DFT results

According to PBEsol on r2SCAN+rVV10 geometries, polar orthorhombic Pca2₁ Hf<sub>0.5</sub>Zr<sub>0.5</sub>O<sub>2</sub> with Gd on an Hf site paired with a vacant O site at the 180° domain wall on (010) (with the tetragonal pattern kept and the polar layers in register, cations ordered in planes that alternate along c, charge +1, defect at (0, 0, 0) and (0.25, -0.25, 0.25) of the non-polar parent's cell, 3-fold O site, one defect per 53 Å² of wall, wall moving with oxygen staying in its cation tetrahedron) (remark: not checked against measurements; the wall slides freely from some places; a well on the path isn't counted; uncorrected for its images' field, which can attract the wall) has a highest overall climb for the wall to pass the defect (easier direction) of 0.637 eV and a highest overall climb for the wall to pass the defect (harder direction) of 0.781 eV.
According to HSE06 hybrid DFT, wurtzite-structure Al<sub>0.75</sub>Sc<sub>0.25</sub>N containing 8.33 at.% zinc and 8.33 at.% hafnium relative to total cations (stress-free, one quasi-random Al28Sc12Hf4Zn4N48 cell) (remark: not checked against measurements) has a lattice constant a of 3.288 Å and a lattice constant c of 5.015 Å.